Calculated properties

- Nd2AlO3N (I4mm): DFT (r2SCAN) elastic constant (C11) 333 GPa, elastic constant (C12) 105 GPa, elastic constant (C13) 136 GPa, elastic constant (C33) 301 GPa, elastic constant (C44) 132 GPa, elastic constant (C66) 136 GPa
- NaSr2TcH6 (Fm-3m, #225): DFT (r2SCAN) electron density of states mass 2.0 m_e, effective density of conduction states at 300 K 6.8e+19 per cm³, distance to the next conduction band 0.83 eV, hole mass 11 m_e, hole density of states mass 34 m_e, effective density of valence states at 300 K 4.9e+21 per cm³